compound; system; theory; remark; result
gas-phase ion-pair process e⁻ + GeCl₂(NH₂) → GeCl₂⁺ + NH₂⁻ + e⁻; -; B2GP-PLYP-D3(BJ)//ωB97X-D3(BJ); not checked against measurements; thermodynamic threshold energy at 0 K 11.06 eV
the Al adatom on Al/Rh-terminated CsCl-type RhAl(110); ideal cut; RPBE; not checked against measurements; E_f^eff at 300 °C (relative to stoichiometric bulk) 0.79 eV
aqueous conversion of [WO2F(OH)2(H2O)]⁻ (distorted octahedral, singlet) to [WO2F(OH)2]⁻ (square pyramidal, singlet); balanced with H2O(l); ωB97M-V/SMD//B3LYP-D4 with no outer waters; not checked against measurements; Gibbs energy change under standard-state conditions at 25 °C -3.4 kJ/mol
amorphous InGaZnO_x (In/Ga/Zn molar ratio 1/1/4); In atom (bonded to 6 O at 2.12 to 2.57 Å), no defects, quench #4; LAK on r2SCAN geometries; "such values missed their lab check, which had only other elements; a learned potential made the glass"; indium-115 quadrupolar coupling C_Q 236 MHz
intermediate of the gas-phase silylation Rh(EtCp)(chd) + SiH4 → Rh(SiH3)(chd) + EtCpH; "singlet, whose only reacting bonds are the old Rh-C and the new Rh-Si; EtCpH: 1-ethylcyclopentadiene, chd: 1,3-cyclohexadiene"; ωB97X-D3(BJ); -; "length of the Rh–C bond that is cleaved in the reaction 2.18 Å; Mayer bond order of the Rh–C bond broken in the reaction 1.83; length of the H–Si bond that is cleaved in the reaction 2.15 Å; Mayer bond order of the H–Si bond broken in the reaction 0.20; r(Rh–Si) for the bond made in the reaction 2.29 Å; Rh-Si MBO (bond formed on reaction) 0.84"
reaction H2* → 2 H* on Si-terminated hexagonal MoSi2(10-11); -; harmonic transition-state theory on r2SCAN+rVV10//rev-vdW-DF2; the same calculation in rev-vdW-DF2 missed its lab check on barriers; "log10 k_fwd (s⁻¹) at 200 °C 3.7; log10 k_fwd (s⁻¹) at 300 °C 4.7; log10 k_fwd (s⁻¹) at 400 °C 5.3; log10 of the reverse rate coefficient in s⁻¹ per surface site at 300 °C, for unit coverages of the reacting species -1.1; log10 of the reactive sticking probability at 300 °C -6.7"
reaction cyclo[C(CCH2)CCHCHCH]* → cyclo[C(C)CCHCHCH]* + CH2* on Ni/Si-terminated NiSi(111); -; harmonic transition-state theory on optB88-vdW//rev-vdW-DF2; "the same calculation in rev-vdW-DF2 missed its lab check on barriers; the barrier may be too low, as DFT didn't follow the whole path"; "log10 k_fwd (s⁻¹) at 200 °C -1.7; log10 k_fwd (s⁻¹) at 300 °C 1.0; log10 k_fwd (s⁻¹) at 400 °C 3.0"
isolated neutral Cr–In diatomic system; state: lowest found, ratio: interaction energy / unscreened nuclear repulsion energy; scalar-relativistic r2SCAN; not checked against measurements; "screening function χ at an internuclear separation of 0.6 Å 0.0371; screening function χ at an internuclear separation of 0.7 Å 0.0245; screening function χ at an internuclear separation of 0.8 Å 0.0169; screening function χ at an internuclear separation of 0.9 Å 0.0121; screening function χ at an internuclear separation of 1 Å 0.00890; screening function χ at an internuclear separation of 1.1 Å 0.00659"